Computed values

We ran rev-vdW-DF2 on Ru(EtCp)2 adsorbed on Ru(0001) precovered with 5.0 O per nm² (in-plane cell area 1.59 nm²) and found that its shortest C-Ru distance (adsorbate C, surface Ru) is 2.30 Å, its shortest H-Ru distance (adsorbate H, surface Ru) is 1.94 Å, its longest carbon-carbon bond length in the adsorbate is 1.53 Å, its r_max(Ru–C), adsorbate-internal bonds is 2.23 Å and its internal C-H bond length of the adsorbate is 1.16 Å.
We ran rev-vdW-DF2 on adsorbed CO on clean RuAl(110) (undissociated, 1.00 molecules/nm²) and found that its shortest adsorbate–surface C–Ru distance is 1.88 Å.
We ran rev-vdW-DF2 on the cyclo[CH2CH2CHCHCH] ring on the Ru/Si termination of CsCl-type RuSi(110) and found that its shortest C-Ru distance (adsorbate C, surface Ru) is 2.23 Å and its longest carbon-carbon bond length in the adsorbate is 1.56 Å.